Q: What does r2SCAN+rVV10 give for Y6RhSb2 (space group P-62m)?
A: The plasma energy ħω_p is 1.98 eV, the rms Fermi velocity ⟨v_F²⟩^(1/2) is 2.93 ×10⁵ m/s, the ρλ is 40.2 ×10⁻¹⁶ Ω m², the minimum unscreened plasma frequency is 1.42 eV, the largest intraband plasma frequency is 2.79 eV and the ρλ product along the best axis is 22.8 ×10⁻¹⁶ Ω m².

Task: estimate the r2SCAN meta-GGA result for As₂MnRh (space group Pmn2₁).
Answer: plasma energy ħω_p 3.35 eV, rms Fermi velocity ⟨v_F²⟩^(1/2) 4.26 ×10⁵ m/s, ρλ 19.8 ×10⁻¹⁶ Ω m², minimum unscreened plasma frequency 3.12 eV, largest intraband plasma frequency 3.62 eV and ρλ product along the best axis 16.4 ×10⁻¹⁶ Ω m²

Q: What does r2SCAN meta-GGA give for La2Ir3Sn5 (space group Cmc21)?
A: The plasma energy ħω_p is 2.88 eV, the rms Fermi velocity ⟨v_F²⟩^(1/2) is 3.60 ×10⁵ m/s, the ρλ is 23.6 ×10⁻¹⁶ Ω m², the minimum unscreened plasma frequency is 1.70 eV, the largest intraband plasma frequency is 4.23 eV and the ρλ product along the best axis is 11.9 ×10⁻¹⁶ Ω m².

Task: estimate the r2SCAN meta-GGA result for GeSb₇Zr₄ (space group Pm).
Answer: plasma energy ħω_p 2.52 eV, rms Fermi velocity ⟨v_F²⟩^(1/2) 4.58 ×10⁵ m/s, ρλ 37.7 ×10⁻¹⁶ Ω m², minimum unscreened plasma frequency 1.07 eV, largest intraband plasma frequency 3.26 eV and ρλ product along the best axis 23.4 ×10⁻¹⁶ Ω m²

Q: What does r2SCAN meta-GGA give for BaAg2BS4 (space group I-42m)?
A: The plasma energy ħω_p is 2.26 eV, the rms Fermi velocity ⟨v_F²⟩^(1/2) is 2.81 ×10⁵ m/s, the ρλ is 30.3 ×10⁻¹⁶ Ω m², the minimum unscreened plasma frequency is 2.21 eV, the largest intraband plasma frequency is 2.29 eV and the ρλ product along the best axis is 29.6 ×10⁻¹⁶ Ω m².

Q: What does r2SCAN meta-GGA give for B₃CoMo₃ (space group Cmcm)?
A: The plasma energy ħω_p is 3.05 eV, the rms Fermi velocity ⟨v_F²⟩^(1/2) is 2.75 ×10⁵ m/s, the ρλ is 16.3 ×10⁻¹⁶ Ω m², the minimum unscreened plasma frequency is 2.71 eV, the largest intraband plasma frequency is 3.29 eV and the ρλ product along the best axis is 14.2 ×10⁻¹⁶ Ω m².

Q: What does r2SCAN meta-GGA give for NiPtScZn (space group F-43m)?
A: The plasma energy ħω_p is 6.01 eV, the rms Fermi velocity ⟨v_F²⟩^(1/2) is 5.98 ×10⁵ m/s and the ρλ is 8.51 ×10⁻¹⁶ Ω m².

Q: What does r2SCAN meta-GGA give for SmCo12B6 (space group R-3m)?
A: The plasma energy ħω_p is 2.75 eV, the rms Fermi velocity ⟨v_F²⟩^(1/2) is 2.23 ×10⁵ m/s, the ρλ is 17.3 ×10⁻¹⁶ Ω m², the minimum unscreened plasma frequency is 2.44 eV, the largest intraband plasma frequency is 2.89 eV and the ρλ product along the best axis is 17.1 ×10⁻¹⁶ Ω m².

Q: What does r2SCAN meta-GGA give for Sr2Mg3Au4Al (space group P-4m2)?
A: The plasma energy ħω_p is 4.37 eV, the rms Fermi velocity ⟨v_F²⟩^(1/2) is 6.34 ×10⁵ m/s, the ρλ is 17.3 ×10⁻¹⁶ Ω m², the minimum unscreened plasma frequency is 3.42 eV, the largest intraband plasma frequency is 4.77 eV and the ρλ product along the best axis is 14.6 ×10⁻¹⁶ Ω m².

Task: estimate the r2SCAN meta-GGA result for MgS₄Zr₂ (space group P2/m).
Answer: plasma energy ħω_p 3.57 eV, rms Fermi velocity ⟨v_F²⟩^(1/2) 5.24 ×10⁵ m/s, ρλ 21.4 ×10⁻¹⁶ Ω m², minimum unscreened plasma frequency 1.19 eV, largest intraband plasma frequency 4.73 eV and ρλ product along the best axis 12.7 ×10⁻¹⁶ Ω m²

Task: estimate the r2SCAN meta-GGA result for N₄Ti₅Zr (space group C2/m).
Answer: plasma energy ħω_p 3.15 eV, rms Fermi velocity ⟨v_F²⟩^(1/2) 2.97 ×10⁵ m/s, ρλ 15.6 ×10⁻¹⁶ Ω m², minimum unscreened plasma frequency 2.58 eV, largest intraband plasma frequency 3.48 eV and ρλ product along the best axis 12.4 ×10⁻¹⁶ Ω m²

Q: What does r2SCAN meta-GGA give for Ti2Pd2Cu2InGa (space group P-4m2)?
A: The plasma energy ħω_p is 3.13 eV, the rms Fermi velocity ⟨v_F²⟩^(1/2) is 3.51 ×10⁵ m/s, the ρλ is 18.7 ×10⁻¹⁶ Ω m², the minimum unscreened plasma frequency is 2.89 eV, the largest intraband plasma frequency is 3.24 eV and the ρλ product along the best axis is 17.5 ×10⁻¹⁶ Ω m².

Task: estimate the r2SCAN meta-GGA result for Ag4Au2Ga (space group P-1).
Answer: plasma energy ħω_p 6.39 eV, rms Fermi velocity ⟨v_F²⟩^(1/2) 9.72 ×10⁵ m/s, ρλ 12.3 ×10⁻¹⁶ Ω m², minimum unscreened plasma frequency 6.17 eV, largest intraband plasma frequency 6.51 eV and ρλ product along the best axis 11.6 ×10⁻¹⁶ Ω m²

Q: What does r2SCAN meta-GGA give for Al₂AsNi₈ (space group Immm)?
A: The plasma energy ħω_p is 3.71 eV, the rms Fermi velocity ⟨v_F²⟩^(1/2) is 3.21 ×10⁵ m/s, the ρλ is 12.9 ×10⁻¹⁶ Ω m², the minimum unscreened plasma frequency is 2.97 eV, the largest intraband plasma frequency is 4.18 eV and the ρλ product along the best axis is 9.85 ×10⁻¹⁶ Ω m².

Q: What does r2SCAN+U give for BiFeO₆Sb (space group P312)?
A: The plasma energy ħω_p is 1.94 eV, the rms Fermi velocity ⟨v_F²⟩^(1/2) is 3.60 ×10⁵ m/s, the ρλ is 51.1 ×10⁻¹⁶ Ω m², the minimum unscreened plasma frequency is 1.80 eV, the largest intraband plasma frequency is 2.19 eV and the ρλ product along the best axis is 41.0 ×10⁻¹⁶ Ω m².

Task: estimate the r2SCAN meta-GGA result for Au₂La₂Si₃ (space group Cmcm).
Answer: plasma energy ħω_p 2.53 eV, rms Fermi velocity ⟨v_F²⟩^(1/2) 4.53 ×10⁵ m/s, ρλ 37.7 ×10⁻¹⁶ Ω m², minimum unscreened plasma frequency 1.70 eV, largest intraband plasma frequency 3.05 eV and ρλ product along the best axis 27.4 ×10⁻¹⁶ Ω m²

Q: What does r2SCAN+rVV10 give for PdPt₄Te₈ (space group R-3m)?
A: The plasma energy ħω_p is 3.29 eV, the rms Fermi velocity ⟨v_F²⟩^(1/2) is 5.41 ×10⁵ m/s, the ρλ is 26.6 ×10⁻¹⁶ Ω m², the minimum unscreened plasma frequency is 3.23 eV, the largest intraband plasma frequency is 3.41 eV and the ρλ product along the best axis is 22.7 ×10⁻¹⁶ Ω m².

Task: estimate the r2SCAN meta-GGA result for MoNb₂Sb (space group Ama2).
Answer: plasma energy ħω_p 4.05 eV, rms Fermi velocity ⟨v_F²⟩^(1/2) 4.73 ×10⁵ m/s, ρλ 14.7 ×10⁻¹⁶ Ω m², minimum unscreened plasma frequency 3.86 eV, largest intraband plasma frequency 4.16 eV and ρλ product along the best axis 14.0 ×10⁻¹⁶ Ω m²

Task: estimate the r2SCAN+rVV10 result for SbTa (space group P4/nmm).
Answer: plasma energy ħω_p 3.64 eV, rms Fermi velocity ⟨v_F²⟩^(1/2) 6.26 ×10⁵ m/s, ρλ 25.5 ×10⁻¹⁶ Ω m², minimum unscreened plasma frequency 3.07 eV, largest intraband plasma frequency 3.89 eV and ρλ product along the best axis 22.2 ×10⁻¹⁶ Ω m²

Task: estimate the r2SCAN meta-GGA result for Ag₃In₆Sr₂ (space group P-62m).
Answer: plasma energy ħω_p 3.48 eV, rms Fermi velocity ⟨v_F²⟩^(1/2) 5.93 ×10⁵ m/s, ρλ 26.3 ×10⁻¹⁶ Ω m², minimum unscreened plasma frequency 2.77 eV, largest intraband plasma frequency 4.59 eV and ρλ product along the best axis 14.7 ×10⁻¹⁶ Ω m²

Task: estimate the r2SCAN meta-GGA result for GaPd₈Te₂ (space group Immm).
Answer: plasma energy ħω_p 3.12 eV, rms Fermi velocity ⟨v_F²⟩^(1/2) 3.60 ×10⁵ m/s, ρλ 20.9 ×10⁻¹⁶ Ω m², minimum unscreened plasma frequency 2.72 eV, largest intraband plasma frequency 3.76 eV and ρλ product along the best axis 16.4 ×10⁻¹⁶ Ω m²

Task: estimate the r2SCAN meta-GGA result for Ga₃Ir₂Sr₂ (space group C2/m).
Answer: plasma energy ħω_p 3.17 eV, rms Fermi velocity ⟨v_F²⟩^(1/2) 4.46 ×10⁵ m/s, ρλ 23.5 ×10⁻¹⁶ Ω m², minimum unscreened plasma frequency 2.46 eV, largest intraband plasma frequency 3.90 eV and ρλ product along the best axis 16.9 ×10⁻¹⁶ Ω m²

Task: estimate the r2SCAN meta-GGA result for AsVZr (space group P2₁/m).
Answer: plasma energy ħω_p 1.22 eV, rms Fermi velocity ⟨v_F²⟩^(1/2) 2.12 ×10⁵ m/s, ρλ 73.6 ×10⁻¹⁶ Ω m², minimum unscreened plasma frequency 1.09 eV, largest intraband plasma frequency 1.32 eV and ρλ product along the best axis 60.1 ×10⁻¹⁶ Ω m²

Q: What does r2SCAN meta-GGA give for Ge₂InLiYb₂ (space group Pnma)?
A: The plasma energy ħω_p is 0.96 eV, the rms Fermi velocity ⟨v_F²⟩^(1/2) is 2.37 ×10⁵ m/s, the ρλ is 146 ×10⁻¹⁶ Ω m², the minimum unscreened plasma frequency is 0.50 eV, the largest intraband plasma frequency is 1.46 eV and the ρλ product along the best axis is 69.1 ×10⁻¹⁶ Ω m².

Task: estimate the r2SCAN meta-GGA result for BaMg6Ge2 (space group P4/mmm).
Answer: plasma energy ħω_p 4.50 eV, rms Fermi velocity ⟨v_F²⟩^(1/2) 8.58 ×10⁵ m/s, ρλ 21.5 ×10⁻¹⁶ Ω m², minimum unscreened plasma frequency 4.24 eV, largest intraband plasma frequency 4.98 eV and ρλ product along the best axis 19.0 ×10⁻¹⁶ Ω m²

Task: estimate the r2SCAN meta-GGA result for Co₃Zn₂₂ (space group C2/m).
Answer: plasma energy ħω_p 3.70 eV, rms Fermi velocity ⟨v_F²⟩^(1/2) 4.45 ×10⁵ m/s, ρλ 17.1 ×10⁻¹⁶ Ω m², minimum unscreened plasma frequency 3.50 eV, largest intraband plasma frequency 3.87 eV and ρλ product along the best axis 15.9 ×10⁻¹⁶ Ω m²

Task: estimate the r2SCAN meta-GGA result for Cu₆GaGe (space group Pmm2).
Answer: plasma energy ħω_p 7.24 eV, rms Fermi velocity ⟨v_F²⟩^(1/2) 9.27 ×10⁵ m/s, ρλ 9.10 ×10⁻¹⁶ Ω m², minimum unscreened plasma frequency 6.65 eV, largest intraband plasma frequency 8.15 eV and ρλ product along the best axis 7.63 ×10⁻¹⁶ Ω m²

Task: estimate the r2SCAN+rVV10 result for Ba₆ClI₃Sb₂ (space group C2/m).
Answer: plasma energy ħω_p 2.59 eV, rms Fermi velocity ⟨v_F²⟩^(1/2) 5.22 ×10⁵ m/s, ρλ 40.0 ×10⁻¹⁶ Ω m², minimum unscreened plasma frequency 2.40 eV, largest intraband plasma frequency 2.69 eV and ρλ product along the best axis 37.5 ×10⁻¹⁶ Ω m²

Task: estimate the r2SCAN meta-GGA result for B₃BeMo₃Ta (space group Amm2).
Answer: plasma energy ħω_p 5.26 eV, rms Fermi velocity ⟨v_F²⟩^(1/2) 5.19 ×10⁵ m/s, ρλ 10.0 ×10⁻¹⁶ Ω m², minimum unscreened plasma frequency 4.71 eV, largest intraband plasma frequency 5.64 eV and ρλ product along the best axis 8.36 ×10⁻¹⁶ Ω m²

Q: What does r2SCAN meta-GGA give for Ga₅InMg₄ (space group P4/mmm)?
A: The plasma energy ħω_p is 8.47 eV, the rms Fermi velocity ⟨v_F²⟩^(1/2) is 12.2 ×10⁵ m/s, the ρλ is 8.84 ×10⁻¹⁶ Ω m², the minimum unscreened plasma frequency is 7.37 eV, the largest intraband plasma frequency is 8.97 eV and the ρλ product along the best axis is 8.10 ×10⁻¹⁶ Ω m².

Task: estimate the r2SCAN meta-GGA result for AlGeHo (space group Cmcm).
Answer: plasma energy ħω_p 4.23 eV, rms Fermi velocity ⟨v_F²⟩^(1/2) 7.22 ×10⁵ m/s, ρλ 21.0 ×10⁻¹⁶ Ω m², minimum unscreened plasma frequency 3.46 eV, largest intraband plasma frequency 4.81 eV and ρλ product along the best axis 15.3 ×10⁻¹⁶ Ω m²

Task: estimate the r2SCAN meta-GGA result for AgCuHfZn (space group F-43m).
Answer: plasma energy ħω_p 4.89 eV, rms Fermi velocity ⟨v_F²⟩^(1/2) 6.61 ×10⁵ m/s and ρλ 14.0 ×10⁻¹⁶ Ω m²